With B3LYP-D4/C-PCM with no outer waters, we obtain for [Ru(C3H4N2)(OH)(H2O)4]2+ in water (octahedral, doublet, ligand bound by 1 ring N, protonated at ring N; ligand, in any protonation state: pyrazole) a length of the bond between Ru and the ring N of the ligand of 2.011 Å, a bond distance between ruthenium and the hydroxyl oxygen of 1.919 Å, a minimum Ru–O(H2O) bond distance of 2.106 Å and a longest Ru–water bond distance of 2.135 Å.